crystal & symmetry & system & theory & ionisation energy [eV] \\
\hline
HfTe5 & Cm & sheet, 2 layers & N12-SX & 4.73 \\